1. CaC2N2Se2 (space group C2/c): evGW0@r2SCAN computed smallest direct gap 5.712 eV
2. YCu4Al2 (space group I4/mmm): PBEsol bulk modulus 121 GPa